V3NiB5 in Cmcm by DFT (r2SCAN) (remark: the magnetic order is undecided) -> net moment 0.03 μB/atom
Sc2PbC in R-3m, spin-orbit: if heavy by Ziman's formula (on r2SCAN's electron-phonon coupling, with PBEsol's spin-orbit correction) -> rise of the phonon-limited resistivity with temperature at 300 K in r2SCAN, with any correction for spin-orbit coupling 0.370 % per K
Nb2MoSb2AsTe4 in I-42m, (100) surface plane by r2SCAN+rVV10 (remark: may be polar) -> surface energy 1.17 J/m2
FeNiSi2 in P21, (10-1) surface plane by DFT (r2SCAN) -> work function 5.02 eV
beryllium tungstate (BeWO4) in I-4 by r2SCAN+rVV10 -> net moment 0.00 μB/atom
LaAsS3 in P21/m by r2SCANh -> electronic permittivity 6.90, lowest optical vibration at Γ -21 cm⁻¹, highest vibration at Γ, with the longitudinal shift 419 cm⁻¹
plumbous oxide (PbO) in R3 by r2SCAN with the gap of HSE06, with independent particles -> film's extinction coefficient k at 248 nm 1.34, film's refractive index n at 248 nm 2.64
Nd7ThB48 in P4/mmm by DFT (r2SCAN) -> shear modulus 122 GPa, Young's modulus 299 GPa
CsTaW2N6 in I41/amd, (103) surface plane by DFT (r2SCAN) (remark: may be polar) -> surface energy 1.48 J/m2
Cd2SeS in P3m1 by DFT (r2SCAN) -> net moment 0.00 μB/atom
GeTe2 in I-42d by hybrid DFT (HSE06) -> computed least direct gap 1.82 eV
SrLa2Si2S2 in R-3m by DFT (r2SCAN) -> bulk modulus 70 GPa